- KCu4F8 (C2/m): r2SCAN+U free-carrier plasma frequency 0.40 eV, rms Fermi velocity ⟨v_F²⟩^(1/2) 0.26 ×10⁵ m/s, figure of merit ρ_0λ 108 ×10⁻¹⁶ Ω m², minimum plasma energy ħω_p 0.11 eV, ω_p,max 0.67 eV, product of resistivity and electron mean free path along the most favourable axis 42.8 ×10⁻¹⁶ Ω m²
- NiGaAl (Pnma): r2SCAN meta-GGA free-carrier plasma frequency 5.61 eV, rms Fermi velocity ⟨v_F²⟩^(1/2) 7.22 ×10⁵ m/s, figure of merit ρ_0λ 11.7 ×10⁻¹⁶ Ω m², minimum plasma energy ħω_p 4.98 eV, ω_p,max 6.02 eV, product of resistivity and electron mean free path along the most favourable axis 10.0 ×10⁻¹⁶ Ω m²
- PdPt5As (P4/mmm): r2SCAN meta-GGA free-carrier plasma frequency 5.66 eV, rms Fermi velocity ⟨v_F²⟩^(1/2) 5.06 ×10⁵ m/s, figure of merit ρ_0λ 8.82 ×10⁻¹⁶ Ω m², minimum plasma energy ħω_p 5.51 eV, ω_p,max 5.73 eV, product of resistivity and electron mean free path along the most favourable axis 8.70 ×10⁻¹⁶ Ω m²
- Sc₃Ni₃Al (Cmcm, #63): r2SCAN meta-GGA free-carrier plasma frequency 3.33 eV, rms Fermi velocity ⟨v_F²⟩^(1/2) 3.51 ×10⁵ m/s, figure of merit ρ_0λ 16.8 ×10⁻¹⁶ Ω m², minimum plasma energy ħω_p 2.15 eV, ω_p,max 4.87 eV, product of resistivity and electron mean free path along the most favourable axis 8.34 ×10⁻¹⁶ Ω m²
- NiRhCuAl (F-43m): r2SCAN meta-GGA free-carrier plasma frequency 4.95 eV, rms Fermi velocity ⟨v_F²⟩^(1/2) 5.82 ×10⁵ m/s, figure of merit ρ_0λ 13.8 ×10⁻¹⁶ Ω m²
- Ti₃Al₂ (R-3m, #166): r2SCAN meta-GGA free-carrier plasma frequency 2.88 eV, rms Fermi velocity ⟨v_F²⟩^(1/2) 3.22 ×10⁵ m/s, figure of merit ρ_0λ 20.5 ×10⁻¹⁶ Ω m², minimum plasma energy ħω_p 2.79 eV, ω_p,max 3.05 eV, product of resistivity and electron mean free path along the most favourable axis 18.3 ×10⁻¹⁶ Ω m²
- PrRe₄Si₂ (Cmmm, #65): r2SCAN meta-GGA free-carrier plasma frequency 3.53 eV, rms Fermi velocity ⟨v_F²⟩^(1/2) 3.73 ×10⁵ m/s, figure of merit ρ_0λ 16.1 ×10⁻¹⁶ Ω m², minimum plasma energy ħω_p 2.22 eV, ω_p,max 4.27 eV, product of resistivity and electron mean free path along the most favourable axis 11.3 ×10⁻¹⁶ Ω m²
- La₂Rh₃IrGe₄ (P-4m2, #115): r2SCAN meta-GGA free-carrier plasma frequency 4.00 eV, rms Fermi velocity ⟨v_F²⟩^(1/2) 5.36 ×10⁵ m/s, figure of merit ρ_0λ 17.8 ×10⁻¹⁶ Ω m², minimum plasma energy ħω_p 3.13 eV, ω_p,max 5.33 eV, product of resistivity and electron mean free path along the most favourable axis 11.0 ×10⁻¹⁶ Ω m²
- KTi₃Bi₅ (P6/mmm, #191): r2SCAN+rVV10 free-carrier plasma frequency 3.87 eV, rms Fermi velocity ⟨v_F²⟩^(1/2) 6.02 ×10⁵ m/s, figure of merit ρ_0λ 21.5 ×10⁻¹⁶ Ω m², minimum plasma energy ħω_p 1.11 eV, ω_p,max 4.67 eV, product of resistivity and electron mean free path along the most favourable axis 14.8 ×10⁻¹⁶ Ω m²
- ordered LiMg₁.₅Cd₀.₅Au (P-4m2, #115): r2SCAN meta-GGA free-carrier plasma frequency 6.99 eV, rms Fermi velocity ⟨v_F²⟩^(1/2) 10.6 ×10⁵ m/s, figure of merit ρ_0λ 11.1 ×10⁻¹⁶ Ω m², minimum plasma energy ħω_p 6.60 eV, ω_p,max 7.18 eV, product of resistivity and electron mean free path along the most favourable axis 10.4 ×10⁻¹⁶ Ω m²
- Ag3Zn (Pmmn): r2SCAN meta-GGA free-carrier plasma frequency 8.26 eV, rms Fermi velocity ⟨v_F²⟩^(1/2) 13.1 ×10⁵ m/s, figure of merit ρ_0λ 9.84 ×10⁻¹⁶ Ω m², minimum plasma energy ħω_p 7.50 eV, ω_p,max 9.16 eV, product of resistivity and electron mean free path along the most favourable axis 8.13 ×10⁻¹⁶ Ω m²
- Sc₄CPS₂ (P2/m, #10): r2SCAN meta-GGA free-carrier plasma frequency 3.91 eV, rms Fermi velocity ⟨v_F²⟩^(1/2) 6.63 ×10⁵ m/s, figure of merit ρ_0λ 21.7 ×10⁻¹⁶ Ω m², minimum plasma energy ħω_p 3.63 eV, ω_p,max 4.11 eV, product of resistivity and electron mean free path along the most favourable axis 20.7 ×10⁻¹⁶ Ω m²